Calculated properties

Crystal; System; Functional; Remark; Result
Ag6 cluster adsorbed on the bare (100) surface of distorted cubic TaN; lowest in energy among the flat-lying isomers; PBEsol; a soft, vacancy-free slab, unlike the real crystal; "minimum Ag-Ag interatomic distance in the cluster 2.72 angstrom; shortest bond length to surface N 2.60 angstrom; sum of the Bader charges of the cluster atoms -0.83 e; μ_spin(cluster), Hirshfeld 0.0 μ_B; adhesion energy of the cluster to the support, without cluster relaxation energy (positive = attractive) 6.16 eV"
Ag_6/F-TiN(111) (full F layer on the next N sites); most stable isomer not lying flat on the surface; r2SCAN+rVV10; an idealized termination; "minimum Ag-Ag interatomic distance in the cluster 2.66 angstrom; shortest bond length to surface F 2.80 angstrom; sum of the Bader charges of the cluster atoms 0.22 e; μ_spin(cluster), Hirshfeld 0.0 μ_B; adhesion energy of the cluster to the support, without cluster relaxation energy (positive = attractive) 1.00 eV"
Ag_6 on one layer of hexagonal BN (h-BN); most stable isomer not lying flat on the surface; r2SCAN+rVV10; -; "minimum Ag-Ag interatomic distance in the cluster 2.65 angstrom; shortest bond length to surface N 2.97 angstrom; sum of the Bader charges of the cluster atoms 0.05 e; μ_spin(cluster), Hirshfeld 0.0 μ_B; adhesion energy of the cluster to the support, without cluster relaxation energy (positive = attractive) 1.16 eV"
Ag_5/ZrN(100) (clean surface); lowest in energy among the flat-lying isomers; r2SCAN+rVV10; -; "minimum Ag-Ag interatomic distance in the cluster 2.69 angstrom; shortest bond length to surface N 2.69 angstrom; sum of the Bader charges of the cluster atoms -1.61 e; μ_spin(cluster), Hirshfeld 0.0 μ_B; adhesion energy of the cluster to the support, without cluster relaxation energy (positive = attractive) 6.40 eV"
Ag_n cluster (n = 6) adsorbed on a 1T-phase HfS₂ monolayer; lowest in energy among the flat-lying isomers; r2SCAN+rVV10; -; "minimum Ag-Ag interatomic distance in the cluster 2.68 angstrom; shortest bond length to surface S 2.54 angstrom; sum of the Bader charges of the cluster atoms 0.67 e; μ_spin(cluster), Hirshfeld 0.0 μ_B; adhesion energy of the cluster to the support, without cluster relaxation energy (positive = attractive) 2.37 eV"
Ag_3/NiAl(110) (clean surface); lowest in energy among the flat-lying isomers; r2SCAN+rVV10; -; "minimum Ag-Ag interatomic distance in the cluster 2.87 angstrom; shortest bond length to surface Ni 2.54 angstrom; sum of the Bader charges of the cluster atoms -0.61 e; μ_spin(cluster), Hirshfeld 0.0 μ_B; adhesion energy of the cluster to the support, without cluster relaxation energy (positive = attractive) 6.32 eV"